Computed values

Compound & Symmetry & System & Theory & Result \\
\hline
(104)-oriented Fe3Pt4Cu surface & P4/mmm & - & DFT-r2SCAN & energy of oxygen adsorption with the regularized-restored SCAN (r²SCAN) functional -0.29 eV; energy of nitrogen adsorption with the regularized-restored SCAN (r²SCAN) functional 0.06 eV; r²SCAN adsorption energy difference ΔE_N* − ΔE_O* 0.357 eV \\
Ru2FeSi & Fm-3m & (110) surface & DFT-r2SCAN & energy of oxygen adsorption with the regularized-restored SCAN (r²SCAN) functional -0.39 eV; energy of nitrogen adsorption with the regularized-restored SCAN (r²SCAN) functional -0.90 eV; r²SCAN adsorption energy difference ΔE_N* − ΔE_O* -0.512 eV \\
Y2ThCo & Pnma & (010) surface, slab: large & DFT-r2SCAN & energy of oxygen adsorption with the regularized-restored SCAN (r²SCAN) functional -3.73 eV \\
(10-10)-oriented C36 ZrFe2 surface & P63/mmc & - & DFT-r2SCAN & energy of oxygen adsorption with the regularized-restored SCAN (r²SCAN) functional -3.047 eV \\
(10-14)-oriented TiTaC2 surface & R-3m & - & DFT-r2SCAN & energy of oxygen adsorption with the regularized-restored SCAN (r²SCAN) functional 0.442 eV \\
(102)-oriented CoNiGa2 surface & P4/mmm & - & DFT-r2SCAN & energy of oxygen adsorption with the regularized-restored SCAN (r²SCAN) functional -0.01 eV; energy of carbon adsorption with the regularized-restored SCAN (r²SCAN) functional 2.57 eV; r²SCAN adsorption energy difference ΔE_C* − ΔE_O* 2.58 eV \\
Mn2FeAl3 & P4/mmm & (103) surface & DFT-r2SCAN & energy of oxygen adsorption with the regularized-restored SCAN (r²SCAN) functional -1.275 eV \\
(20-21)-oriented TbNi6Si4 surface & P-6m2 & - & DFT-r2SCAN & energy of oxygen adsorption with the regularized-restored SCAN (r²SCAN) functional -1.22 eV; energy of carbon adsorption with the regularized-restored SCAN (r²SCAN) functional 2.26 eV; r²SCAN adsorption energy difference ΔE_C* − ΔE_O* 3.48 eV \\
Ta2CAs & P63/mmc & (0001) surface & DFT-r2SCAN & energy of oxygen adsorption with the regularized-restored SCAN (r²SCAN) functional -2.189 eV \\
(10-14)-oriented HfTiN2 surface & R-3m & - & DFT-r2SCAN & energy of oxygen adsorption with the regularized-restored SCAN (r²SCAN) functional -1.287 eV \\
Pt3Ge2 & Pnma & - & DFT-r2SCAN & energy of oxygen adsorption with the regularized-restored SCAN (r²SCAN) functional 1.20 eV; r²SCAN adsorption energy difference ΔE_H* − ΔE_O* -1.60 eV \\
Ti2AlSi3 & Amm2 & (001) surface & DFT-r2SCAN & energy of oxygen adsorption with the regularized-restored SCAN (r²SCAN) functional -0.733 eV \\
(107)-oriented Fe3Ir4 surface & I4/mmm & - & DFT-r2SCAN & energy of oxygen adsorption with the regularized-restored SCAN (r²SCAN) functional -0.968 eV \\
(10-11)-oriented Au2Sb3 surface & R-3m & - & DFT-r2SCAN & energy of oxygen adsorption with the regularized-restored SCAN (r²SCAN) functional 0.679 eV; E_ads of OOH (r2SCAN) 3.71 eV; atomic oxygen adsorption energy minus OOH adsorption energy from the r²SCAN meta-GGA -3.03 eV \\
(001)-oriented V5Mn6Ga surface & Immm & - & DFT-r2SCAN & energy of oxygen adsorption with the regularized-restored SCAN (r²SCAN) functional -2.36 eV; energy of carbon adsorption with the regularized-restored SCAN (r²SCAN) functional 1.63 eV; r²SCAN adsorption energy difference ΔE_C* − ΔE_O* 3.99 eV \\
(010)-oriented Cu2GeTe2S surface & Imm2 & - & DFT-r2SCAN & energy of oxygen adsorption with the regularized-restored SCAN (r²SCAN) functional 1.352 eV; E_ads of OOH (r2SCAN) 4.03 eV; atomic oxygen adsorption energy minus OOH adsorption energy from the r²SCAN meta-GGA -2.68 eV \\